DFT results

a-InGaO (In:Ga = 1:1), O atom (bonded to 2 In and 1 Ga at 1.85 to 2.10 Å), non-defective cell, melt-quench realization 7
functional: LAK on r2SCAN geometries
remark: such values missed their lab check; a learned potential made the glass
¹⁷O NMR quadrupolar coupling parameter C_Q: 3.67 MHz

a-InGaO (In:Ga = 2:1), O atom (bonded to 2 In and 2 Ga; 2.91 Å from the defect) at an O vacancy holding two H (charge 0; as two H on metals; the missing O was bonded to 1 In and 2 Ga; nearest metals Ga at 1.9 Å, Ga at 2.0 Å, In at 2.5 Å, In at 3.1 Å and In at 3.3 Å)
functional: r²SCAN
remark: such values missed their lab check; a learned potential made the glass
¹⁷O NMR quadrupolar coupling parameter C_Q: 1.25 MHz
electric-field-gradient (EFG) asymmetry η: 0.84

amorphous In-Ga-Zn oxide (In:Ga:Zn = 1:2:1), O atom (bonded to 2 In, 1 Ga and 1 Zn; 3.06 Å from the defect) at interstitial H (charge -1; as a hydroxyl; nearest metals Ga at 2.5 Å, In at 2.7 Å, In at 3.0 Å, Ga at 3.1 Å and Zn at 3.1 Å)
functional: LAK on r2SCAN geometries
remark: such values missed their lab check; a learned potential made the glass; it may ionize in a larger cell; metals trap two of the electrons, and in HSE06 such forms are almost never as stable as charge +1
¹⁷O NMR quadrupolar coupling parameter C_Q: -1.86 MHz

a-GaZnO (Ga:Zn = 1:1), O atom (bonded to 3 Ga; 3.72 Å from the defect) at interstitial H (charge +1; as a hydroxyl; nearest metals Zn at 2.4 Å, Ga at 2.4 Å, Zn at 2.4 Å, Ga at 2.6 Å and Zn at 3.0 Å)
functional: HSE06 on r2SCAN geometries
remark: such values missed their lab check; a learned potential made the glass
¹⁷O NMR quadrupolar coupling parameter C_Q: 5.62 MHz

a-GaZnO (Ga:Zn = 5:1), O atom (bonded to 2 Ga and 2 Zn; 2.96 Å from the defect) at an O vacancy (charge +2; the missing O was bonded to 3 Ga; nearest metals Ga at 2.0 Å, Ga at 2.2 Å, Ga at 2.2 Å, Ga at 3.1 Å and Ga at 3.6 Å)
functional: r²SCAN
remark: such values missed their lab check; a learned potential made the glass; the sign means little, as η is near 1
¹⁷O NMR quadrupolar coupling parameter C_Q: 3.59 MHz
electric-field-gradient (EFG) asymmetry η: 0.90

a-InZnO (In:Zn = 2:1), O atom (bonded to 3 In and 1 Zn; 3.17 Å from the defect) at an O vacancy holding two H (charge +2; as one H on metal and a hydroxyl; the missing O was bonded to 1 In and 2 Zn; nearest metals Zn at 1.7 Å, In at 2.1 Å, Zn at 2.5 Å, In at 3.4 Å and In at 3.5 Å)
functional: LAK on r2SCAN geometries
remark: such values missed their lab check; a learned potential made the glass
¹⁷O NMR quadrupolar coupling parameter C_Q: 2.59 MHz

a-InZnO (In:Zn = 1:2), O atom (bonded to 1 In and 3 Zn; 2.95 Å from the defect) at interstitial H (charge +1; as a hydroxyl; nearest metals Zn at 2.5 Å, Zn at 2.5 Å, Zn at 2.7 Å, Zn at 2.7 Å and In at 2.8 Å)
functional: r²SCAN
remark: such values missed their lab check; a learned potential made the glass; the sign means little, as η is near 1
¹⁷O NMR quadrupolar coupling parameter C_Q: 1.31 MHz
electric-field-gradient (EFG) asymmetry η: 0.93

a-InGaZnO (In:Ga:Zn = 1:4:1), O atom (bonded to 3 Ga and 1 Zn; 2.95 Å from the defect) at an O vacancy (charge 0; the missing O was bonded to 1 In, 2 Ga and 1 Zn; nearest metals Ga at 1.5 Å, Zn at 1.8 Å, In at 2.3 Å, Ga at 2.8 Å and Zn at 3.1 Å)
functional: LAK on r2SCAN geometries
remark: such values missed their lab check; a learned potential made the glass
¹⁷O NMR quadrupolar coupling parameter C_Q: -3.38 MHz